Calculations on a Ga atom (bonded to 5 O; 2.34 Å from the defect) at interstitial H (charge +1; as a hydroxyl; nearest metals Ga at 2.3 Å, Ga at 2.4 Å, Zn at 2.5 Å, Zn at 2.9 Å and Ga at 3.1 Å) in amorphous oxide with a metal composition of In:Ga:Zn = 1:3:2 with r²SCAN (remark: such values missed their lab check; a learned potential made the glass; includes a lasting rearrangement of the glass) yield a ⁷¹Ga quadrupolar coupling constant C_Q of 12.0 MHz and an asymmetry parameter of the nuclear quadrupole interaction of 0.28.
Calculations on the protonolysis reaction Mo(NH₂)Cl₄(g) + NH₃(g) → Mo(NH₂)₂Cl₃(g) + HCl(g) with transition-state theory with Eckart tunneling on ωB97M-V//ωB97X-D3(BJ) (remark: this method missed its lab check on rates) yield a log10 k_HPL at 100 °C (k in cm³/molecule/s) of -17.8, a log10 k_HPL at 200 °C (k in cm³/molecule/s) of -16.9, a log10 k_HPL at 300 °C (k in cm³/molecule/s) of -16.3 and a log10 k_HPL at 400 °C (k in cm³/molecule/s) of -15.9.
With r²SCAN on r²SCAN+rVV10 geometries, we obtain for a surface O atom (bonded to H and Zn, and to In of the adsorbate; donating an H bond to O; 0.6 Å above the adsorbate-free surface's top heavy atom) beside the adsorbed product of the step O-InEt2* + H2O → O-InEt(OH)* + C2H6 (earlier: InEt3 binds at O-H and loses Et as C2H6) on hydroxylated wz-ZnO(0001) (5.6 μ-OH nm⁻²) (adsorbate coverage of 0.92 per nm²) (remark: the slab has an unscreened polarization field; the product may have lower forms) a net Bader charge of the oxygen atom in the ground state of -1.31 e and a Bader charge of O with the core hole (hole charge included) of -0.82 e.
With RPBE on r²SCAN geometries, we obtain for the recoil ejection of S from the surface of MoS₂ monolayer with 5.7 added O atoms/nm² (kick along the outward normal to the S atom, which has 2 S-Mo and 1 S-S bonds to the surface and lies 4.55 Å below the highest atom, 1.40 nm² cell at 0 K) (remark: not checked against measurements) an energy required to fully detach neutral S without re-optimisation of any atomic positions of 4.27 eV.
Calculations on antipolar orthorhombic Hf₀.₅Zr₀.₅O₂ (Pbca) with 3.12% of the cations replaced by Y and 1.56% of the anions by H (fully relaxed Zr₁₆Hf₁₅YO₆₃H supercell, one special quasi-random structure) with r²SCAN+rVV10 yield an effective coordination number of O of 3.4, a mean bond length of oxygen atoms of 2.141 Å, an effective coordination number of H of 3.0 and a mean bond length of hydrogen atoms of 2.156 Å.
With DD-r²SCAN, we obtain for a N–Ti defect pair (Nᵢ–Ti_Si) in 4H-silicon carbide (minimum-energy configuration at every charge state) (remark: not checked against measurements) a relaxation volume of the defect with charge 0 of 14.8 Å³, a slope of the defect formation energy versus biaxial strain in the (001) plane (tensile positive) for charge state 0 of -547 meV/%, a minimum ∂E_form/∂ε over orientations, uniaxial tension along [100] with lateral relaxation, charge state 0 of -276 meV/% and a strain derivative of the defect formation energy for uniaxial stress along [100] (tensile strain positive), charge state 0, maximum over defect orientations of -103 meV/%.
Calculations on the reaction AlH3(N(CH3)3)* → AlH3* + N(CH3)3* on Al/Ni-terminated NiAl(110) precovered with 1.2 iPr-dad per nm² (1.64 nm² cell, iPr-dad: 1,4-diisopropyl-1,4-diazabutadiene) with rev-vdW-DF2 (remark: this method missed its lab check on clean surfaces' barriers; the barrier may be too high, as the path starts above the reactants' lowest state) yield an Ea from the adsorbed reactant of 0.93 eV and an ETS − E(gas-phase reactant) of -0.85 eV.
With r²SCAN on r²SCAN+rVV10 geometries, we obtain for a C atom (bonded to 2 H and C, and to Hf of the surface) of intact adsorbed C2H4 on bare monoclinic HfO2(001) (coverage 0.95 per nm²) (remark: the surface is metastable, as it has a lower form; a bond of the surface opens) a net Bader charge of the carbon atom in the ground state of -0.50 e, a Bader charge of C with the core hole (hole charge included) of -1.23 e and a screening electrons gained by the adsorbate with the core hole (Bader count, which overstates charge transfer) of 0.34.
With r²SCAN, we obtain for an O atom (bonded to 3 In and 1 Zn; 2.60 Å from the defect) at an O vacancy (charge +2; the missing O was bonded to 4 In and 1 Zn; nearest metals Zn at 2.3 Å, In at 2.4 Å, In at 2.4 Å, In at 2.5 Å and In at 2.8 Å) in In-Zn-O in the amorphous phase (In:Zn at. ratio 2:1) (remark: not checked against measurements; a learned potential made the glass; includes a lasting rearrangement of the glass; without the cell's charged background, about 0.2 eV higher per unit of positive charge; with the core hole its sign may differ) an O 1s binding energy shift in the initial-state approximation, relative to the O mean in the pristine film of 0.51 eV and an O 1s binding energy shift in the initial-state approximation, relative to the same atom without the defect of 0.34 eV.
Calculations on SiH(CH₃)₃ on Ru(0001) in the presence of preadsorbed acac (2.5 ligands/nm²) (1.59 nm² cell, acac: acetylacetonate) with rev-vdW-DF2 (remark: this method missed its lab check on clean surfaces; it may split as it lands; the clean surface's cell may differ in width) yield a coverage-induced change in adsorption energy from the clean surface (positive if weaker) of -0.03 eV.
With ωB97M-V/SMD//B3LYP-D4, we obtain for the Sn-O bond-breaking step in the wet etch of Sn(OH)₃-OSi(OH)₃ (cluster model of Sn silicate) by aqueous HF with H₃O⁺ (pathway with the new ligand coordinating to the metal first, 3 additional explicit waters, preformed etchant complex at 1 mol/L) (remark: this method missed its lab check; includes the metal's uptake of water; the metal may hold too few waters; forms with a further bridge, which can be much lower, were left out) a Gibbs free energy of TS3 (Sn-O bond cleavage) relative to the separated reactants at 25 °C of -34.8 kJ mol⁻¹.
With r²SCAN, we obtain for ZnO (P63mc) with Ta on 1.39% of the Zn sites (5.9×10²⁰ cm⁻³) (periodic array of neutral dopants, at the undoped r2SCAN lattice, site symmetry 3m, no spin-orbit coupling) (remark: not checked against measurements; another form is close in energy, and other methods may prefer it; the conduction band edge is ill-defined) an energy of the lowest split conduction-band-edge level in the doped crystal relative to the undoped edge of -0.371 eV, a spectral weight of the lowest level of the split conduction band edge of 56 %, a change in energy on doping of the second-lowest level arising from the conduction band edge splitting of 0.565 eV and an unfolding weight of the second CBM sublevel in order of increasing energy of 40 %.
With r²SCAN with HSE06 band edges, we obtain for Sc incorporated on the Mg sublattice (Sc_Mg) in MgZn₇Se₈ (F4̄3m) (alloy with ordered site occupancies) (remark: a further charge may be stable; this method missed its lab check) a highest stable defect charge state of 1 e and a lowest stable defect charge state of 0.00 e.
Calculations on Mo at the Σ9 (114)[1-10] symmetric tilt grain boundary in fcc Rh (0.82 solute atoms per nm²) with PBEsol (remark: the same calculation in r2SCAN missed its lab check) yield a solute segregation energy from its most stable site in bulk Rh to the most favourable segregation site (negative for exothermic segregation) of -0.21 eV.
With r²SCAN+rVV10, we obtain for diamond(111), with one H on each top C atom, after replacing 4.6 H per nm² by Cl (periodic surface cell, 0.88 nm² in area) (remark: this method missed its lab check on level shifts) an Ev of the slab's upper half relative to E_vac of -5.34 eV and a lowest unoccupied state in the upper half of the slab, referenced to the vacuum level of -1.35 eV.
Calculations on the band of the symmetric C-H stretch of CH3 bonded to C (the lower in wavenumber of 2 such; one mode per cell) at the reacting site after the step ZnEt2 → ZnEt* + Et* on bare Ir(111) (1.0 nm² cell) with rev-vdW-DF2 (remark: the product may have lower forms) yield an average length of the bonds undergoing the stretching vibration of 1.108 Å.
Calculations on a Ga dangling bond (backed by three N) with Mg in place of the Ga near the interface of HfO2 on GaN(0001) (depth 0.7 Å in the GaN, Ga-polar (0001) face against HfO₂, interface 1) with HSE06 (remark: one site in one model) yield a net spin magnetic moment in charge state 0 of 0.00 μB, a nearest-neighbour distance of the Mg atom (Mg–N), q = 0 of 1.988 Å and an IAO-based partial atomic charge on Mg at total charge 0 of 1.64 e.
With HSE06, we obtain for interstitial Ti (Tiᵢ) diffusion in alpha-quartz germanium oxide (path: the lowest for long-range travel along one line, charge +4) (remark: a rival form or path lies close; not checked against measurements) a migration volume (positive if pressure raises the barrier) of 4.2 Å³, a biaxial strain sensitivity of the activation energy for migration, (001) plane, tension positive of -16 meV/%, a lowest (signed) strain coefficient of the migration energy among orientations, under uniaxial tension along [100] of -54 meV/% and a highest change in migration barrier per unit tensile strain over all orientations, uniaxial stress along [100] of 23 meV/%.
Calculations on monolayer MgBr₂ on monolayer SnSe₂ (parallel, AbC AbC stacking) (stacking sequence read from the bottom up, capital letters denote anions, lattice-matched by strain) with optB86b-vdW (remark: not checked against measurements; sensitive to the choice of valence shells) yield a van der Waals gap (distance between facing atomic planes) of 3.210 Å.
With PBEsol, we obtain for C at the bcc W Σ19 (116)[11̄0] symmetric tilt boundary (one impurity atom per 0.62 nm²) (remark: only its sign in r2SCAN was checked against measurements) a Rice-Wang change in cleavage work per impurity atom (negative when embrittling), impurity at its minimum-energy site on either cleaved surface of -0.64 eV.
With PBE0-D3(BJ)/SMD//B3LYP-D4, we obtain for the aqueous cleavage of the Zr-O bond of Zr(OH)3-OZr(OH)3 (a cluster model of ZrO2) by H3PO4 (4 further explicit waters, etchant at 1 mol/L, a path on which the metal first binds the new group) (remark: this method missed its lab check; includes the metal's uptake of water; the metal may hold too few waters; forms with a further bridge, which can be much lower, were left out) a ΔG of the reactant complex vs. separated reactants (25 °C) of -97.5 kJ mol⁻¹, a free energy of the Zr–O bond-forming transition state TS1 relative to the isolated reactants at 25 °C of -63.7 kJ mol⁻¹, a ΔG(INT1) at 25 °C relative to separated reactants (scissile bond intact, incoming non-water ligand coordinated to the metal) of -105.3 kJ mol⁻¹, a ΔG of the second intermediate vs. separated reactants (bond intact, new ligand other than H2O on the metal, 25 °C) of -82.6 kJ mol⁻¹, a Gibbs free energy of TS3 (Zr-O bond cleavage) relative to the separated reactants at 25 °C of -57.7 kJ mol⁻¹ and a G_rel of the product complex (25 °C, reference: infinitely separated reactants) of -86.8 kJ mol⁻¹.
With BEEF-vdW on rev-vdW-DF2 geometries, we obtain for an ordered monolayer of the carboxylic acid C13H26O2 (R-COOH → RCOO* + ½ H2, R = dodecyl) on Cu(110) (clean surface) (remark: not checked against measurements; a thicker slab binds a little more weakly; a small difference, which magnifies errors) a differential reaction energy per molecule from 3.72 to 4.46 molecules/nm² (negative = favorable) of -1.5 eV and a differential reaction energy per molecule from 4.46 to 5.58 molecules/nm² (negative = favorable) of -0.2 eV.
Calculations on vacancy-compensated In-doped rocksalt ZnO (In on 12.5% and vacancies on 6.25% of all cation sites) (fully relaxed Zn₃₉In₆O₄₈ supercell, one special quasi-random structure) with PBEsol (remark: the same calculation in r2SCAN+rVV10 missed its lab check) yield an E − Ewz of 107.0 meV per formula unit.
With RPBE//rev-vdW-DF2, we obtain for the reaction AlH3(N(CH3)3)* → AlH2(N(CH3)3)* + H* on Al/Ir-terminated IrAl(110) precovered with 2.9 PF3 per nm² (1.02 nm² cell) (remark: a bond is so stretched that an adsorbate may be little more than its pieces; it may split as it lands) an Ea from the adsorbed reactant of 0.27 eV.
Calculations on CH₃OH* → CH₃O* + H* on Mo(110) already carrying 7.1 × 10¹⁴ CO/cm² (slab area 1.12 × 10⁻¹⁴ cm² per cell) with rev-vdW-DF2 (remark: this method missed its lab check on clean surfaces' barriers; the barrier may be too high, as the path starts above the reactants' lowest state) yield an Ea from the adsorbed reactant of 0.56 eV, an ETS − E(separately adsorbed products) of 1.62 eV and a change in transition-state energy from the clean surface, with both energies relative to the gas of -0.02 eV.
Calculations on C2/m β-Ga₂O₃ with 8.33% Ti-for-Ga substitution (3.2×10²¹ dopants per cm³) (periodic supercell, dopant charge state q = 0, site next to 6 O, undoped r2SCAN cell parameters, SOC not included) with LAK on r²SCAN geometries (remark: not checked against measurements) yield a centroid of the majority-spin Ti d resonance in the conduction band, measured from the valence band maximum of 4.85 eV, a bottom edge of the Ti d level (majority spin) in the CB relative to the VBM of 4.57 eV, a top of the majority-spin Ti d level in the conduction band above the valence band edge of 5.16 eV, a majority-channel occupation of the conduction-band Ti d level of 0.0 % and a titanium share of the majority-spin Ti d band in the conduction band of 83 %.
Calculations on the band of the C-C stretch of CH bonded to two C (mixed with the Si-C stretch of C bonded to two C and Si; bend of CH bonded to two C; the 3rd highest in wavenumber of 3 such; one mode per cell) at the reacting site after the step N-H* + SiPh(OMe)3 → N-SiPh(OMe)2* + MeOH on β-Si₃N₄(0001) surface terminated with 6.0 NH₂ and 6.0 NH per nm² (computational cell 1.5 nm² in area) with rev-vdW-DF2 (remark: not checked against measurements; the product may have lower forms) yield an out-of-plane IR intensity per cell of 4.5 km/mol.
With LAK with a full core hole on r²SCAN geometries, we obtain for an O atom (neighbours Ga at 1.89 Å (which has 4 O), Ga at 1.90 Å (4 O), Zn at 2.07 Å (4 O)) in amorphous Ga-Zn oxide (Ga:Zn = 1:2) (defect-free, quenched sample 7, 1 eV broadening, energy scale calibrated to ZnO's measured peak) (remark: such values missed their lab check; a learned potential made the glass) a photon energy at which the O K-edge absorption cross section first reaches 0.25 Mb of 532.46 eV, a center of gravity of the O K-edge absorption from 528 to 548 eV of 538.46 eV, an O K-edge XAS peak position (1st of 4 peaks) of 534.2 eV, a hν at the 2nd of 4 O K-edge absorption maxima of 536.8 eV, a hν at O K-edge XAS peak 3 of 4 of 539.5 eV and an oxygen K-edge absorption peak energy (4th of 4 peaks) of 546.8 eV.
Calculations on F on O's site in amorphous In-Ga-Zn oxide (In:Ga:Zn = 5:1:3) with HISS (remark: a learned potential made the glass; not checked against measurements; the sites that gave a value needn't be typical; some of the neutral vacancies are shallow in r2SCAN, and may ionise in a larger cell) yield a standard deviation over sites of the Fermi level, counted upwards from the conduction band minimum, at which the ion takes two electrons and parts into a neutral O vacancy and a distant ion (charge +1) of 0.29 eV.
Calculations on a single zinc adatom at an A-type step, with its square microfacet, on Au(111) with transition-state theory on r²SCAN+rVV10 (remark: this method missed its lab check on barriers; the prefactor is assumed, and may be tenfold off; only a scale, as the barrier is under 3 kT) yield an interlayer mass-transport rate per path, exchange mechanism, downward, at 25 °C of 2.1e+11 s⁻¹, an interlayer mass-transport rate per path, exchange mechanism, downward, at 100 °C of 3.3e+11 s⁻¹, an interlayer mass-transport rate per path, exchange mechanism, downward, at 250 °C of 5.4e+11 s⁻¹ and an interlayer mass-transport rate per path, exchange mechanism, downward, at 400 °C of 7.2e+11 s⁻¹.
Calculations on an excess Ag atom in non-crystalline InGaZnO₄ (defect charge +2, EF at mid-gap, mean over cells (lowest-energy site in each)) with PBEsol on r²SCAN geometries (remark: not checked against measurements; a learned potential made the glass) yield an E_sol vs. bulk Ag of 0.40 eV and a solution energy relative to a free Ag atom of -2.69 eV.
Calculations on the reaction O-H* + GeH4 → O-GeH3* + H2 (first ligand exchange) on α-cristobalite SiO₂(101) slab with 4.9 single Si–OH groups per square nanometer of surface (simulation box cross-sectional area: 1.63 nm2) with HSE06-D3(BJ)//r²SCAN+rVV10 with a ωB97M-V cluster correction (remark: not checked against measurements) yield a reactant adsorption energy (negative if bound) of -0.26 eV, an E_rxn (non-interacting reactants to non-interacting products) of -0.25 eV, an energy of the adsorbed products relative to the separated reactants, prior to desorption of -0.33 eV and an E_des of the gas-phase product of 0.08 eV.